Computed values

[r2SCAN] heavily C-doped InAlP2 (P-4m2) with 6.25% substitution on the Al sublattice (6.8×10²⁰ cm⁻³), ordered alloy, neutral dopant supercell, cell not relaxed after doping (undoped r2SCAN lattice), m site, no spin-orbit (remark: not checked against measurements; another form is close in energy, and other methods may prefer it): calculated ε̄_p(min) − EV of the in-gap C p level, minority spin = 1.39 eV, calculated minority-spin C p in-gap band minimum relative to the VBM = 1.33 eV, calculated upper edge of the minority-spin C p in-gap level relative to the VBM = 1.45 eV, occupation of the C p level in the gap, minority spin = 0.0 %, share on C of the minority-spin C p level in the gap = 31 %